Simulation summary

Cr(110) on B2O3(01−11) (trigonal boria structure); r2SCAN+rVV10 (remark: this method failed a lab check: a work of adhesion's change between two substrates); work of separation 0.77 J/m²; work of adhesion (at most twice the metal's surface energy) 0.77 J/m²; contact angle 139 degrees
NbIr (100) on Ga2AsP (100) [zincblende (110)]; r2SCAN+rVV10 (remark: this method failed a lab check: work of separation); work of separation 3.11 J/m²
NiSi0.5Ge0.5(010) contact on Si0.5Ge0.5(001) with Te at the Ge or Si site of the interface, 1.62×10¹⁴ atoms/cm²; r2SCAN (remark: a nearly equal site gives another shift; a lone dopant may differ; an idealized interface; this method failed its lab check); electron barrier 0.24 eV; hole barrier 0.36 eV
Nb on CdTe(001); r2SCAN; interface energy 0.47 J/m²
Ni (100) on LiF (100); r2SCAN+rVV10 with HSE06 band edges (remark: this method failed a lab check: a barrier's change between two metals on one substrate); electron barrier 5.92 eV; hole barrier 5.93 eV
TaN (10-10) [P-6m2] on Li2Se (110); r2SCAN+rVV10; shortest distance across 2.13 Å; interface dipole 0.59 eV
Rh (001) deposited on rock salt-type KBr (110); r2SCAN+rVV10 (remark: this method failed a lab check: a work of adhesion's change between two substrates); work of separation 0.72 J/m²; work of adhesion (at most twice the metal's surface energy) 0.72 J/m²; contact angle 140 degrees
P-4m2 InGaP2(001) [zincblende (100)] on F-43m GaAs(100), fit 2; HSE06 (remark: not checked against measurements); valence offset (film less substrate) -0.38 eV; conduction offset (film less substrate) 0.08 eV [lab value: the interface of GaAs with Ga0.5In0.5P: conduction band offset 80 meV, or 0.08 eV (Ga0.5In0.5P's edge is the higher, composition x about 0.5, photoluminescence); the interface of In0.5Ga0.5P with GaAs: valence band offset 0.24 eV (in size, capacitance profiling)]
Au3Pd/amorphous HfO2 interface; r2SCAN with HSE06 band edges (remark: a learned potential made the glass; doubtful); hole barrier 2.86 eV
GdSi on BeTe(001); r2SCAN with HSE06 band edges (remark: this method failed a lab check: a barrier's change between two contacts on one III–V crystal; this method failed a lab check: a barrier's change between two nitrides or other such compounds on Si or Ge; 4f levels left out); electron barrier 1.17 eV; hole barrier 1.24 eV
Ca3Nb/amorphous SiO2 interface; r2SCAN with HSE06 band edges (remark: a learned potential made the glass; doubtful); hole barrier 6.209 eV
MoAl5 on ZnTe(001); r2SCAN with HSE06 band edges (remark: this method failed its lab check); electron barrier 0.89 eV; hole barrier 1.07 eV
RuZn3–AlN (000-1) interface; r2SCAN with HSE06 band edges (remark: this method failed its lab check); electron barrier 3.35 eV; hole barrier 2.26 eV
GaSb (110) on CdZnTe2 (100) [zincblende (110)], coincidence cell 3; r2SCAN+rVV10; work of separation 0.49 J/m²; shortest distance across 2.41 Å; interface dipole -0.02 eV
Td-MoTe2/monolayer SnSe contact; r2SCAN+rVV10; unrelaxed work of separation 0.374 J/m²; spacing 3.103 Å; work function of the contact 4.782 eV; change of vacuum level on adding the sheet -0.122 eV
crystalline Ta3ZrN4/amorphous ZrO2 interface, with 7 O/nm² at the interface; r2SCAN with HSE06 band edges (remark: a learned potential made the glass; doubtful); hole barrier 3.493 eV
Pd–6H-SiC (000-1) interface; r2SCAN; interface energy -0.30 J/m²
hexagonal CdSe (10-10) on AgInSe2 (101); r2SCAN+rVV10; work of separation 0.39 J/m²; shortest distance across 2.61 Å; interface dipole -0.06 eV
P-62m TaN(10-11) on P2/c GdTaO4(001); r2SCAN+rVV10 with HSE06 band edges (remark: this method failed a lab check: a barrier's change between two metals on one substrate; 4f levels left out); electron barrier 1.22 eV; hole barrier 4.39 eV
Ag2BaSnSe4 (010) on RbNdS2 (0001); r2SCAN+rVV10; work of separation 0.21 J/m²; shortest distance across 3.50 Å; interface dipole 1.97 eV
Ta5B6 (010) on Sr2Si (100); r2SCAN+rVV10; shortest distance across 2.82 Å
AlInAs2 (100) [zincblende (110)]/AgInSe2 (110) stack; HSE06 (remark: not checked against measurements); valence offset (film less substrate) 0.43 eV; conduction offset (film less substrate) 0.95 eV
NbPtSi–6H-SiC (0001) interface; r2SCAN with HSE06 band edges (remark: this method failed its lab check); electron barrier 1.31 eV; hole barrier 1.60 eV
interface of In0.9375Ga0.0625As0.375P0.625 with InxAl1−xAs (x = 0.25) (substrate: InP(001)); HSE06 with spin–orbit coupling; electron barrier from the first layer into the second 0.683 eV; hole barrier from the first layer into the second 0.099 eV; theoretical first layer's gap 0.971 eV; theoretical second layer's gap 1.753 eV